DFT results

Calculations on polar o-ZrO2 co-doped on the cation sublattice with Ga (6.25%) and Ta (6.25%) (zero stress, single Zr28Ga2Ta2O64 SQS cell, homogeneous polarization switching with polar and spacer layers interchanged) with r²SCAN+rVV10 (remark: not checked against measurements) yield a reaction energy of polarization switching, E_final − E_initial, without dopant rearrangement of 8.7 meV per formula unit and a Ps along c (ΔP/2) of 48.2 μC/cm².

Calculations on polar orthorhombic (Pca21) Hf0.5Zr0.5O2 with Y on 6.25% of the cation sites, compensating vacancies on 1.56% of the O sites and uncompensated vacancies on 3.12% of the O sites (stress-free, one quasi-random Hf15Zr15Y2O61 cell, uniform polarization reversal with the polar and spacer layers swapping roles) with DFT-PBEsol (remark: not checked against measurements; an electronic state is unsure) yield a reaction energy of polarization switching, E_final − E_initial, without dopant rearrangement of 16.8 meV per formula unit and a Ps along c (ΔP/2) of 48.1 μC/cm².

Calculations on polar orthorhombic (Pca21) HfO2 with Mg on 3.12% of the cation sites and compensating vacancies on 1.56% of the O sites ((111) film at +3% biaxial strain, one quasi-random Hf31MgO63 cell, uniform polarization reversal with the polar and spacer layers swapping roles) with DFT (LDA) (remark: not checked against measurements) yield a reaction energy of polarization switching, E_final − E_initial, without dopant rearrangement of 11.5 meV per formula unit and a Ps along c (ΔP/2) of 45.3 μC/cm².

Calculations on polar o-ZrO2 co-doped on the cation sublattice with Y (6.25%) and Nb (6.25%) (zero stress, single Zr28Y2Nb2O64 SQS, homogeneous polarization switching via the tetragonal phase) with r²SCAN+rVV10 (remark: not checked against measurements) yield a reaction energy of polarization switching, E_final − E_initial, without dopant rearrangement of -3.1 meV per formula unit and a Ps along c (ΔP/2) of 53.0 μC/cm².

With r²SCAN+rVV10, we obtain for Sr-doped polar orthorhombic HfO2 (Pca2₁) with Sr on 3.12% of cation sites and charge-compensating vacancies on 1.56% of O sites ((111) film with εxx = εyy = +1% in the film plane, one Hf31SrO63 SQS supercell, homogeneous reversal, former spacer layers carrying the polarization afterwards and former polar layers acting as spacers) (remark: not checked against measurements) a reaction energy of polarization switching, E_final − E_initial, without dopant rearrangement of 17.0 meV per formula unit, a Ps along c (ΔP/2) of 48.0 μC/cm² and an out-of-plane component of the spontaneous polarization (Ps) of 27.6 μC/cm².

With DFT-r2SCAN, we obtain for polar o-ZrO2 co-doped on the cation sublattice with Sc (3.12%) and Nb (3.12%) (zero stress, single Zr30ScNbO64 SQS cell, homogeneous polarization switching with polar and spacer layers interchanged) (remark: not checked against measurements) a reaction energy of polarization switching, E_final − E_initial, without dopant rearrangement of -0.3 meV per formula unit and a Ps along c (ΔP/2) of 51.6 μC/cm².

With DFT (LDA), we obtain for Be-doped polar orthorhombic HfO2 (Pca2₁) with Be on 3.12% of cation sites and charge-compensating vacancies on 1.56% of O sites (zero stress, single Hf31BeO63 SQS cell, homogeneous polarization switching with polar and spacer layers interchanged) (remark: not checked against measurements) a reaction energy of polarization switching, E_final − E_initial, without dopant rearrangement of -4.3 meV per formula unit and a Ps along c (ΔP/2) of 50.4 μC/cm².

Calculations on polar orthorhombic HfO2 containing Sn on 3.12% of cation sites and uncompensated V_O on 1.56% of O sites (zero stress, single Hf31SnO63 SQS cell, homogeneous polarization switching with polar and spacer layers interchanged) with DFT-PBEsol (remark: not checked against measurements) yield a reaction energy of polarization switching, E_final − E_initial, without dopant rearrangement of 19.7 meV per formula unit and a Ps along c (ΔP/2) of 51.8 μC/cm².

With r²SCAN+rVV10, we obtain for polar orthorhombic (Pca21) Hf0.5Zr0.5O2 with Sc on 3.12% of the cation sites and Ta on 3.12% of the cation sites (stress-free, one quasi-random Hf15Zr15ScTaO64 cell, uniform polarization reversal with the polar and spacer layers swapping roles) (remark: not checked against measurements) a reaction energy of polarization switching, E_final − E_initial, without dopant rearrangement of -0.2 meV per formula unit and a Ps along c (ΔP/2) of 53.7 μC/cm².

Calculations on polar orthorhombic (Pca21) HfO2 with Sn on 25% of the cation sites (stress-free, one quasi-random Hf24Sn8O64 cell, uniform polarization reversal with the polar and spacer layers swapping roles) with r²SCAN+rVV10 (remark: not checked against measurements) yield a reaction energy of polarization switching, E_final − E_initial, without dopant rearrangement of -2.9 meV per formula unit and a Ps along c (ΔP/2) of 41.6 μC/cm².

With r²SCAN+rVV10, we obtain for Y-doped polar orthorhombic ZrO2 (Pca2₁) with Y on 6.25% of cation sites and charge-compensating vacancies on 1.56% of O sites ((001) film with εxx = εyy = +3% in the film plane, one Zr30Y2O63 SQS supercell, all polar units switched together via the tetragonal phase) (remark: not checked against measurements; the tetragonal structure is no minimum here, so the path may pass by others) a reaction energy of polarization switching, E_final − E_initial, without dopant rearrangement of 11.7 meV per formula unit and a Ps along c (ΔP/2) of 35.9 μC/cm².

With DFT-PBEsol, we obtain for polar orthorhombic (Pca21) Hf0.5Zr0.5O2 with S on 3.12% of the anion sites (stress-free, one quasi-random Hf16Zr16O62S2 cell, uniform polarization reversal with the polar and spacer layers swapping roles) (remark: not checked against measurements) a reaction energy of polarization switching, E_final − E_initial, without dopant rearrangement of 36.8 meV per formula unit and a Ps along c (ΔP/2) of 55.8 μC/cm².